Calculated properties

amorphous SiO2 with 4.1 OH per nm², reaction O-H* + NiCp2 → O-Ni(C5H5)* + CpH (NiCp2 = bis(cyclopentadienyl)nickel) at a full inhibitor layer of (dimethylamino)trimethylsilane (bound by SiMe3(NMe2) + H* → SiC3H9* + C2H7N; 2.8 per nm²), less one molecule per cell,, 1.45 nm² cell
functional: optB88-vdW//r2SCAN+rVV10
remark: not checked against measurements; one patch of a glass that a learned potential made; the slab has a lower form
TS energy relative to separated reactants: 0.38 eV
activation energy E$_{a}$ referenced to the adsorbed state: 1.29 eV
change in transition-state energy on inhibition, inhibited minus uninhibited, most favourable site on each surface: 0.39 eV
reaction energy from the separated reactants to the adsorbed products: -0.71 eV
E(separated products) − E(separated reactants): 0.48 eV